When ordered Sn0.5Ge0.5Se2 [P2/m] is calculated with rev-vdW-DF2 (remark: doubtful), the density of states within about 0.2 eV of the Fermi energy is 0.163 states/eV per atom.

When ordered In0.4Al0.6P0.6As0.4 [R3m] is calculated with DFT-PBEsol, the compression modulus is 72 GPa.

We ran DFT-PBEsol on the point defect B_N (site 2 of 2) in Nb4CN3 [Cmmm] (with 8.33% boron) and found that its cell parameter a is 6.234 Å, its b is 8.842 Å, its cell length c is 3.120 Å, its average bond length at the dopant site (6 nearest neighbors) is 2.220 Å and its lattice volume change on a per-atom basis is 0.916 %.

When a neutral Si vacancy in HfSiO4 [I41/amd] (36-atom cell) is calculated with DFT (r2SCAN), the M_tot per cell is 4 Bohr magnetons and the maximum spin magnetic moment on a single atom is 0.828 Bohr magnetons.

We ran DFT-PBEsol on C substituting for N (next to 3 Hf and 3 Ti) in HfTi3N4 [R-3m] (1 in 16) and found that its substitution energy is 1.8 eV.

When a neutral Si-on-Sn antisite (site 2 of 3) in SnSiGe2 [Cm] (36-atom cell) is calculated with DFT-PBEsol, the mean outward relaxation of the nearest neighbours around the defect is -0.169 Å and the largest displacement of a host atom is 0.186 Å.

When the (311) surface of α-Sn [Fd-3m] (12.0 Å film, hydrogen-capped) is calculated with PBE+D3 (remark: doubtful: it includes the strain energy of another functional's geometry), the excess energy per unit surface area vs. the bulk and free H2 molecules is 0.650 J/m².

When SrAg2Au3 [Cmmm] is calculated with PET-OMAD-S (machine-learned potential), the E_form is -0.4 eV/atom.